According to r2SCAN+rVV10, CuAu-I InAlAs$_2$ has a volume per atom of 25.2 Å3/atom.
According to HSEsol, Cs$_2$SbBrCl$_5$ (space group I4$_1$/amd) has a formation energy per atom of -1.45 eV/atom.
According to r2SCAN+U, the nickel vanadium oxide NiV$_2$O$_4$ (space group Imma) has a shear modulus μ of 60 GPa and an E-modulus of 161 GPa.
At the r2SCAN+U level, SrLaFeMoO6 (space group P21) (remark: the magnetic order is undecided) shows a net magnetization of 0.30 μ_B/atom.
According to r2SCAN+U, the iron rhodium oxide Fe$_3$Rh$_7$O$_{15}$ (space group P6$_3$/mcm) has a maximum local moment m$_{max}$ of 3.74 μB, a magnetic polarization J of 0.21 T and a magnetic energy difference ΔE = E$_{other}$ − E$_{FM}$ (lowest-energy other order) of -299 meV per magnetic atom.
At the DFT-r2SCAN level, the vanadium tungsten oxide VWO$_4$ (space group Pbcn) shows a formation energy per atom of -2.40 eV/atom.
According to DFT-r2SCAN, CrCoIrPdPtZn$_3$ (space group P4mm) has a formation energy per atom of -0.34 eV/atom.
According to DFT-r2SCAN, the cobalt zirconium tantalum nitride Co$_2$Zr$_2$TaN$_5$ (space group P-3m1) has a volumetric mass density of 7.08 g/cm3, an E$_{coh}$ per atom of 6.27 eV/atom and a N(E$_F$) of 0.13 per eV per atom.
At the r2SCAN+U+rVV10 level, CoSbO$_2$(PO$_4$) (space group P-1) shows a volumetric mass density of 5.07 g/cm3 and a signed distance to the hull of all other phases (positive above) of 56 meV atom⁻¹.
According to r2SCAN+rVV10, Sc2MnAlBi (space group P21/m) has a formation energy per atom of -0.43 eV/atom.
According to DFT-r2SCAN, the (10-11) surface plane of hafnium tungsten carbide HfW$_4$C$_5$ (space group R3m) has a specific surface energy of 3.42 J/m².
At the DFT-r2SCAN level, Ge3N4 (space group Pnma) shows a volume per atom of 10.2 Å3/atom.
According to DFT-r2SCAN, Fe2P-type zirconium dioxide has a formation energy per atom of -3.62 eV/atom. When ZrO2 (phase not stated) is measured, the formation enthalpy is -1090 kJ/mol (298 K).
According to DFT-r2SCAN, V$_2$AgAl intermetallic (space group I4/mmm) has a net magnetization of 0.00 μ_B/atom.
According to r2SCAN+rVV10, the zinc niobium telluride Zn$_2$Nb$_2$Te$_5$ (space group P6$_3$/mmc) has a volumetric mass density of 6.43 g/cm3, a signed distance to the hull of all other phases (positive above) of 234 meV atom⁻¹, an E$_{coh}$ per atom of 3.58 eV/atom and a N(E$_F$) of 0.36 per eV per atom.
According to DFT-r2SCAN, the niobium chromium carbide NbCr$_2$C$_2$ (space group R-3m) has a maximum local moment m$_{max}$ of 2.09 μB, a magnetic polarization J of 0.00 T, an absolute value of the spin polarization at E$_F$ of 0.00 % and a magnetic energy difference ΔE = E$_{other}$ − E$_{FM}$ (lowest-energy other order) of -188.9 meV per magnetic atom.